Within r2SCAN on HSE06 geometries, a copper-for-gallium substitution in monoclinic gallium oxide (charge 0, spin 1, on the Ga site with 6 O at a mean 2.00 Å, about Cs symmetry, nucleus: Ga with 4 O at 1.83 to 1.87 Å, 3.28 Å from the atom with the most spin) (remark: the isotropic part lacks core polarization; in a test radical the isotropic part was over 25% off the all-electron value) is found to have a ⁶⁹Ga isotropic hyperfine coupling of -8.10 MHz and an anisotropic part (A∥ − a_iso)/2 of the ⁶⁹Ga hyperfine interaction of 0.51 MHz.
The gallium vacancy in gallium nitride (charge -1, spin 1, about Cs symmetry, nucleus: Ga with 4 N at 1.92 to 1.95 Å, 1.92 Å from the atom with the most spin, mean of 4 alike) was studied in r2SCAN on HSE06 geometries (remark: the isotropic part lacks core polarization; in a test radical the isotropic part was over 25% off the all-electron value), where its ⁶⁹Ga isotropic hyperfine coupling equals -51.0 MHz and its anisotropic part (A∥ − a_iso)/2 of the ⁶⁹Ga hyperfine interaction equals 0.50 MHz.
A vacancy–vacancy defect pair (V_{Zn}–V_{Zn}) in IGZO [P2/m, no. 10] (Ga and Zn ordered in rows, charge -1, spin 1/2, about C1 symmetry, nucleus: Ga with 4 O at 1.83 to 1.88 Å, 3.96 Å from the atom with the most spin) was studied in DD-PBE0 on HSE06 geometries (remark: the isotropic part lacks core polarization), where its ⁶⁹Ga isotropic hyperfine coupling equals 0.52 MHz and its anisotropic part (A∥ − a_iso)/2 of the ⁶⁹Ga hyperfine interaction equals 0.50 MHz.
Within DD-PBE0 on HSE06 geometries, an oxygen-for-arsenic substitution in gallium arsenide (charge 0, spin 1/2, about C3v symmetry, nucleus: Ga with 3 As at 2.46 Å, with the most spin) (remark: this charge is never the stable one; the isotropic part lacks core polarization) is found to have a ⁶⁹Ga isotropic hyperfine coupling of 1441 MHz and an anisotropic part (A∥ − a_iso)/2 of the ⁶⁹Ga hyperfine interaction of 66.1 MHz.
A gallium-for-silicon substitution in alpha-quartz silica [P3_221, no. 154] (charge 0, spin 1/2, about C1 symmetry, nucleus: Ga with 4 O at 1.76 to 2.00 Å, part of the defect, 2.0 Å from the atom with the most spin) was studied in r2SCAN on HSE06 geometries (remark: HSE06, which gave the structure, may spread the hole too far; the isotropic part lacks core polarization; in a test radical the isotropic part was over 25% off the all-electron value), where its ⁶⁹Ga isotropic hyperfine coupling equals -48.7 MHz and its anisotropic part (A∥ − a_iso)/2 of the ⁶⁹Ga hyperfine interaction equals -1.84 MHz.
Within r2SCAN on HSE06 geometries, a vacancy of Ga in zinc-blende GaP [F-43m] (charge 0, spin 3/2, about Td symmetry, nucleus: Ga with 4 P at 2.36 Å, 4.58 Å from the atom with the most spin, mean of 12 alike) (remark: the isotropic part lacks core polarization; in a test radical the isotropic part was over 25% off the all-electron value) is found to have a ⁶⁹Ga isotropic hyperfine coupling of -3.70 MHz and an anisotropic part (A∥ − a_iso)/2 of the ⁶⁹Ga hyperfine interaction of -0.14 MHz.